Sr₂HfMoO₆ (Fm3̄m) (on the lattice of Ba2HfMoO6) was studied in HSE, where its net moment equals 0.2 μB per atom. zinc-blende CdSe was studied in HSE06+D3(BJ), where its energy of formation equals -0.7 eV per atom. When CdSe (α, P63mc) is measured, the formation enthalpy is -142 kJ/mol (298.15 K, third-law evaluation of vapour pressures, Knudsen torsion effusion). MgVI₄ (P2/m) was studied in PET-OMat-S+D3(BJ) (machine-learned potential), where its lowest optical phonon at the zone centre (negative if imaginary) equals 63.50 cm⁻¹. NiAl₂S₄ (C2/m) (on the lattice of NiCr2S4) was studied in GGA-PBEsol, where its calculated band gap equals 0.0 eV.